First-principles data

When ZrTiGeSi3 (space group C2, monoclinic) ((001) plane strained biaxially by +2%) is calculated with DFT (LDA), the N(E) within ~0.2 eV of EF is 0.350 states/eV per atom, the energy difference ΔE with respect to the unstrained lattice is 10.85 meV per atom and the average in-plane stress (tensile positive) is 5.827 GPa.
We ran non-SCC DFTB (tight binding) on w-BN (space group P63mc, hexagonal) ((11-20) plane strained biaxially by -2%) and found that its energy difference ΔE with respect to the unstrained lattice is 12.37 meV per atom and its average in-plane stress (tensile positive) is -16.41 GPa.
When Cu5NiSn2 (space group Amm2, orthorhombic) ((010) plane strained biaxially by -3%) is calculated with DFT (LDA), the N(E) within ~0.2 eV of EF is 0.385 states/eV per atom and the average in-plane stress (tensile positive) is -5.682 GPa.
When B2 RuAl is calculated with DFT-PBEsol (remark: doubtful), the average electron speed at the Fermi level is 5.657 10⁵ m/s.